| Formula | Space group | Case | Theory | Remark | Result |
|---|---|---|---|---|---|
| Sc2AlBi3 | P-6m2 | - | vdW-DF-cx | - | density of states within about 0.2 eV of the Fermi level 0.327 states/eV per atom |
| WSeTe | - | 2D slab | SevenNet-l3i5 (machine-learned potential) | without LO-TO splitting | highest zone-center phonon 269 cm⁻¹ |
| α-germanium selenide | Pnma, no. 62 | biaxial ε<sub>∥</sub> = -2%, (100) plane | rev-vdW-DF2 | - | longest distance from Ge to its first shell of neighbours 2.594 Å; strain normal to the (100) plane 0.590 % |
| Mg<sub>2</sub>PBr | R3m, no. 160 | - | SevenNet-l3i5+D3(BJ) (machine-learned potential) | - | elastic constant C44 5.13 GPa |
| LiHNb2O6 | R3 | at 1.5 GPa | PBEsol | - | volume 10 Å³ per atom |
| Ta<sub>2</sub>ZnSn intermetallic | Pmmm, no. 47 | biaxial ε<sub>∥</sub> = -0.8%, (001) plane | LDA | doubtful | mean Fermi velocity 4.316 10⁵ m/s |
| ZrS2 | Pa-3 | - | LDA | - | energy relative to the Fm-3m structure 14.19 meV/atom |
| Bi8Se3S | P3m1 | - | LDA | - | formation energy -0.2 eV per atom |
| AlB<sub>5</sub>As<sub>6</sub> | Amm2, no. 38 | - | GFN1-xTB (tight binding) | - | volume 17 Å³ per atom |
| PbSi<sub>7</sub>C<sub>8</sub> | P3m1, no. 156 | - | SevenNet-l3i5 (machine-learned potential) | - | lowest optical phonon at the zone centre (negative if imaginary) 57.19 cm⁻¹ |
| ordered CdTe<sub>0.5</sub>S<sub>0.5</sub> | P-4m2, no. 115 | - | r²SCAN | - | volume 30 Å³ per atom |
| Zn<sub>2</sub>SnGeN<sub>4</sub> | Pc, no. 7 | [001] axis strained uniaxially by +1.5% | PBE | doubtful: the differences between the cells may be largely numerical noise or rounding | electron effective mass 0.09 electron masses |
| W<sub>2</sub>Mo<sub>2</sub>SSe<sub>7</sub> | P3m1, no. 156 | biaxially strained by -2.4% in the (0001) plane, cell otherwise fixed | PBE+D3(BJ) | doubtful | hole mass (harmonic mean over directions) 1.315 m_e |
| HfTe2 | P-3m1 | - | LDA | doubtful: it includes the strain energy of another functional's geometry | formation energy -0.8 eV per atom |
| rhombohedral RbGeI3 | R3m | - | LDA | doubtful | formation energy -1.1 eV per atom |
| Ru<sub>2</sub>Rh intermetallic | C2/c, no. 15 | [001] axis strained uniaxially by +2.4% | LDA | - | density of states within about 0.2 eV of the Fermi level 0.842 states/eV per atom; energy relative to the unstrained cell 9.286 meV/atom; uniaxial stress, positive in tension 9.655 GPa |